DFT results

At the DFT (LDA) level, YGe2 in P6/mmm shows a formation energy of -0.59 eV/atom. According to DFT-HSE06, monoclinic MnCoFe₆Pd₂Ni₂ in Pm (SL with (m, n) = (2, 2)) has a calculated electronic band gap of 0.00 eV. According to DFT-r2SCAN, monoclinic intermetallic SrNiSn in C2/m has a formation energy of -0.49 eV/atom. According to N12-SX, HfZr6In in P-6m2 has a calculated electronic band gap of 0.00 eV. At the OFR2 level, orthorhombic MgCdZn₂Se₄ (magnesium cadmium zinc selenide) in Pmm2 (remark: doubtful: it includes the strain energy of another functional's geometry) shows a formation energy of -0.86 eV/atom. At the r2SCAN+rVV10 level, orthorhombic intermetallic Cu₃Ag₃Al₂ in Pmm2 (SL with (m, n) = (1, 1)) shows a formation energy of -0.03 eV/atom. At the MACE-MPA-0 (machine-learned potential) level, tetragonal intermetallic TaTiCo₆ in P4/nmm (SL with (m, n) = (2, 2)) shows a shear modulus (VRH average) of 82.11 GPa, an E_VRH of 215.9 GPa, a ν_H of 0.315, a polycrystalline longitudinal sound velocity of 5.505 km s⁻¹, a polycrystalline transverse sound velocity of 2.862 km s⁻¹ and an elastic Debye temperature θ_D of 415.8 K. At the DFT-PBEsol level, beta-cristobalite SiO₂ in I-42d (remark: doubtful: two programs disagree under PBEsol) shows a directionally averaged hole effective mass (harmonic mean) of 3.140 m0. At the DFT-r2SCAN level, NiAs-type TiSe in P63/mmc shows a DOS within ~0.4 eV of E_F of 0.672 states/eV per atom. According to SevenNet-l3i5 (machine-learned potential), tetragonal YLuLa₆O₂ (yttrium lutetium lanthanum oxide) in P4/mmm (SL with (m, n) = (1, 1)) has a formation energy of -1.11 eV/atom. At the DFT-PBEsol level, GdCuSi in P63/mmc shows a lattice constant a of 4.114 Å, a c of 7.544 Å, a calculated density of 7.474 g/cm^3, a mean NN distance of 2.595 Å and an avg. distance from Gd to its 12 NNs of 3.033 Å. According to MS1, TlAlPSb in Pmm2 has a formation energy of -0.05 eV/atom. At the DFT-PBEsol level, monoclinic FeCoC (iron cobalt carbide) in P2/m (SL with (m, n) = (1, 1)) shows a formation energy of 0.00 eV/atom. According to DFT (LDA), monoclinic CoPdSi₂ (cobalt palladium silicide) in P2₁ has a DOS within ~0.4 eV of E_F of 0.389 states/eV per atom. According to DFT-r2SCAN, monoclinic Co₂Zn₂SnGe (cobalt zinc tin germanide) in Cm (SL with (m, n) = (2, 2)) has an avg. distance from Sn to its 6 NNs of 2.583 Å and an avg. distance from Ge to its 6 NNs of 2.524 Å. At the HSEsol level, rhombohedral Ta₃Nb₃Te₂ (tantalum niobium telluride) in R32 (SL with (m, n) = (1, 1)) shows a V/N of 17.7 Å³/atom.